Simulation summary

vdW-DF-cx predicts that Hf substituting for Ti in Ti3Zn3N (Fd-3m) (1 in 12) (remark: doubtful: it includes the strain energy of another functional's geometry) has a substitution energy E_sub of 0.10 eV. vdW-DF-cx gives neutral antisite phosphorus on the indium sublattice in Ga3InP3As (Pm, No. 6) (32-atom cell, μi = μi(pure element)) (remark: doubtful: it includes the strain energy of another functional's geometry) a formation energy E_f of 1.92 eV. rVV10 predicts that Hf3Te2 (I4/mmm, No. 139) has a heat of formation of -0.53 eV atom⁻¹. MS-PBEl gives OsScGe (P-62m, No. 189) a mean density of states in a window of roughly ±0.4 eV centred on EF of 0.281 states/eV per atom. PBEsol+U gives a bromine atom occupying a silicon lattice site in hexagonal CrSi2 (substituted fraction x = 1/18) (remark: doubtful: the moment doesn't fit the electron count, so bands are partly filled on this k-mesh) a net magnetic moment of the simulation cell (spin only) of 14.24 μ_B and a highest spin moment of any atom of 2.194 μ_B. r²SCAN+D3(BJ)-ATM predicts that a neutral Al vacancy in Ti7Al6 (R-3m) (52-atom cell, Ti-rich) has a formation energy E_f of 1.34 eV. vdW-DF gives a tungsten atom occupying a molybdenum lattice site in MoHfSi (P31m, No. 157) (substituted fraction x = 1/9) a mean density of states in a window of roughly ±0.4 eV centred on EF of 0.863 states/eV per atom. HISS gives a (100) slab of CuAsSe2 (≈8-Å-thick layer with the outermost As substituted by Bi, indices in the ordered crystal's lattice basis) a theoretical Eg (direct) of 1.352 eV.